A (010)-oriented surface of monoclinic Y$_{4}$C$_{7}$ (space group No. 14) (outermost layer Y, subsurface Y and C, from the bulk band edges) was studied in HSE, where its conduction band minimum below the vacuum level equals 2.5 eV.
A vacant Ga site (Va$_\text{Ga}$) in rhombohedral Zn$_{3}$InGaO$_{6}$ (space group No. 160) was studied in r2SCAN with HSE06 band edges, where its (3−/2−) CTL above the VBM equals 1.73 eV and its (3−/2−) CTL below the CBM equals 1.07 eV.